{"formula": "single Ru adatom on Pd-substituted Mo(110) (Pd in 1/4 of the top layer)", "xc": "r²SCAN+rVV10", "remark": "the added element's arrangement is assumed", "nearest Mo neighbor distance in the transition-state geometry of the most favorable hop [Å]": 2.16, "height above the topmost atom of the clean surface at the saddle point of the lowest-barrier hop [Å]": 1.74, "Bader charge at the transition state for the most favourable hop [e]": -0.32, "absolute value of the Hirshfeld-projected spin moment on the adatom, easiest-hop TS [μB]": 0.00}